DFT results

Cs3SbSe3 (P213); r2SCAN+rVV10; enthalpy of formation -1.2 eV per atom
Bi2MgO6 (P-31m); r²SCAN; theoretical density 7.71 g/cc; energy relative to competing phases 119 meV/atom; E_coh per atom 3.87 eV per atom
AgRh2Te4 (C2/m, monoclinic); r2SCAN+rVV10; compression modulus 68 GPa
MgIn2O4 (Imma); r²SCAN; mean atomic volume 13 Å3/atom
VO2 (vanadium dioxide) (P2_1/c, monoclinic); HSE; enthalpy of formation -2.6 eV per atom; vs lab value: formation enthalpy = -341.1 kcal/mol for V2O4, or -2.465 eV/atom (α, 298 K)
SrCa(O2)2 (R-3, rhombohedral); HSE; calculated minimum direct energy gap 5.31 eV
BaTa5Ru4 (P4/nmm, tetragonal); r²SCAN; enthalpy of formation -0.2 eV per atom
Co2BeSi (331) surface (Fm-3m, cubic); r²SCAN; γ_surf 2.7 J/m^2
TiTa4C5 (I4/m, tetragonal); r²SCAN; enthalpy of formation -0.8 eV per atom
beta-SeO2 (Pmc21); r2SCAN+rVV10; compression modulus 31 GPa
Be3SeS2 (Pmc2_1, orthorhombic), substitutional N impurity at the Se site; the study of a defect (r2SCAN, against HSE06's band edges); defect formation energy E_f (EF at midgap, most favorable chemical potentials) 0.01 eV
BeZrN2 (P3m1, trigonal); HSE; calculated energy band gap 3.0 eV
PbBi2V2MoO12 (P-4); HSE; calculated energy band gap 2.9 eV
Sc16Sb15Te (Im-3m, cubic); r2SCAN+rVV10; net magnetization 0.0 μB/atom
Bi8In3IrTa3SbO28 (P1), (1-12) surface; r²SCAN (remark: may be polar); γ_surf 0.9 J/m^2
Gd2YMg2Si3O11N (I-4, tetragonal); r²SCAN; Young's modulus (Y) 238 GPa